A C atom (bonded to 2 H, C and Al; one of 3 alike) of intact adsorbed AlEt3 on hydroxylated α-quartz SiO$_{2}$(0001) (9.7 geminal OH/nm²) (adsorbate coverage of 0.70 per nm²) was studied in PBEsol ΔSCF on r2SCAN+rVV10 geometries (remark: its lab check passed, but had no case like this), where its core-level C 1s binding energy (from the vacuum level of the adsorbate-free surface, calibrated to one measured line) equals 288.47 eV.
A C atom (in C4H10AlO; bonded to H, O and 2 C) of reacted AlMe2(OiPr) (split into C4H10AlO (on Mo and O) and CH3 (on Mo)) on 0.5 ML O(3-fold hollow)/Mo(110)-(2×1) (adsorbate coverage of 0.89 per nm²) was studied in r2SCAN ΔSCF on r2SCAN+rVV10 geometries (remark: its lab check passed, but had no case like this; other products may be lower), where its core-level C 1s binding energy (from the Fermi level, calibrated to one measured line) equals 286.45 eV.
Within PBEsol ΔSCF on r2SCAN+rVV10 geometries, a C atom (in C2H6ClSi; bonded to 3 H and Si) of reacted SiMe2Cl2 (split into C2H6ClSi (on Ru) and Cl (on Ru)) on bare Ru(0001) surface (adsorbate coverage of 0.99 per nm²) (remark: its lab check passed, but had no case like this; other products may be lower) is found to have a core-level C 1s binding energy (from the Fermi level, calibrated to one measured line) of 283.79 eV.
A C atom (bonded to H and 2 C) of intact adsorbed hexafluoroacetylacetone (enol) on monoclinic HfO$_{2}$($\bar{1}$11) hydroxylated to 2.3 bridged and 2.3 terminal OH groups/nm² (adsorbate coverage of 0.76 per nm²) was studied in HSE06 ΔSCF on r2SCAN+rVV10 geometries (remark: its lab check passed, but had no case like this; at best metastable, as a reacted form is lower; a bond of the surface opens), where its core-level C 1s binding energy (from the vacuum level of the adsorbate-free surface, calibrated to one measured line) equals 289.72 eV.
Within RPBE ΔSCF on r2SCAN+rVV10 geometries, a C atom (bonded to H and 2 C; one of 2 alike) of intact adsorbed NiCp2 on pristine RuAl (110) facet (adsorbate coverage of 1.00 per nm²) (remark: its lab check passed, but had no case like this; partly dissociated, with a bond stretched by over 18%) is found to have a core-level C 1s binding energy (from the Fermi level, calibrated to one measured line) of 283.75 eV.
Within r2SCAN ΔSCF on r2SCAN+rVV10 geometries, a C atom (in C4HF5, which has no bond to the surface; bonded to 2 C and F) of reacted hexafluorobutadiene (split into C4HF5 (with H from the slab, with no bond to the surface) and HF (with H from the slab, with no bond to the surface)) on TiN(111), with a full layer of O in the places of the next N, and H on one O in three (coverage 1.08 per nm²) (remark: its lab check passed, but had no case like this; an idealized termination; other products may be lower; a charge-transfer final state, so the main line may lie higher) is found to have a core-level C 1s binding energy (from the Fermi level, calibrated to one measured line) of 287.36 eV.
Within PBEsol ΔSCF on r2SCAN+rVV10 geometries, a C atom (in C2H5S; bonded to 2 H, C and S) of reacted EtSH (split into C2H5S (on N and Si) and H (on Si)) on clean β-Si$_{3}$N$_{4}$(0001) surface (adsorbate coverage of 0.67 per nm²) (remark: its lab check passed, but had no case like this; the surface is metastable, as it has a lower form; other products may be lower) is found to have a core-level C 1s binding energy (from the vacuum level of the adsorbate-free surface, calibrated to one measured line) of 290.92 eV.
A C atom (bonded to H, 2 C and Zr; C-C 1.42 Å, C-Zr 2.52 Å; one of 4 alike) of gaseous methoxo(methyl)bis(methylcyclopentadienyl)zirconium (Zr(MeCp)2Me(OMe)) (free molecule) was studied in HSE06 ΔSCF on r2SCAN+rVV10 geometries (remark: its lab check passed, but lacked some of these elements), where its core-level C 1s binding energy (from the vacuum level, calibrated to one measured line) equals 289.80 eV and its core-level C 1s binding-energy shift (relative to C bonded to 4 H in gaseous CH4) equals -1.04 eV.
Within r2SCAN ΔSCF on r2SCAN+rVV10 geometries, a C atom (bonded to 3 H and C; 3.4 Å above the adsorbate-free surface's top heavy atom; one of 3 alike) of intact adsorbed Si(OEt)4 on bare Rh(111) surface (adsorbate coverage of 1.01 per nm²) (remark: its lab check passed, but had no case like this; the hole is probably overscreened in this small cell) is found to have a core-level C 1s binding energy (from the Fermi level, calibrated to one measured line) of 285.17 eV.
A C atom (in CO; bonded to O, and to N and Si of the surface) of reacted CO (turned into CH2NO (with NH2 from the slab, on Si)) on Si(100)-(2×1), with one NH2 and one H on each dimer, and every NH2 on the same side of the row (coverage 0.85 per nm²) was studied in PBEsol ΔSCF on r2SCAN+rVV10 geometries (remark: other products may be lower; less sure, as electrons probably drifted into a level that the hole pulls down), where its core-level C 1s binding energy (from the vacuum level of the adsorbate-free surface, calibrated to one measured line) equals 290.96 eV.
Within r2SCAN ΔSCF on r2SCAN+rVV10 geometries, a C atom (bonded to 3 H and Pt; one of 2 alike) of gaseous (1,5-cyclooctadiene)dimethylplatinum (PtMe2(cod)) (isolated molecule) (remark: its lab check passed, but lacked some of these elements) is found to have a core-level C 1s binding energy (from the vacuum level, calibrated to one measured line) of 288.77 eV, a core-level C 1s binding-energy shift (relative to C bonded to 4 H in gaseous CH4) of -2.07 eV, an initial-state part of the C 1s shift (relative to C bonded to 4 H in gaseous CH4) of -0.50 eV and a final-state (screening) part of the C 1s shift (relative to C bonded to 4 H in gaseous CH4) of -1.57 eV.
A C atom (in CH3; bonded to 3 H, and to Al of the surface) of reacted AlHMe2 (split into CH3Al (on O), H (on Al) and CH3 (on Al)) on bare α-Al$_{2}$O$_{3}$ (0001) substrate (adsorbate coverage of 0.73 per nm²) was studied in HSE06 ΔSCF on r2SCAN+rVV10 geometries (remark: its lab check passed, but had no case like this; other products may be lower), where its core-level C 1s binding energy (from the vacuum level of the adsorbate-free surface, calibrated to one measured line) equals 287.66 eV.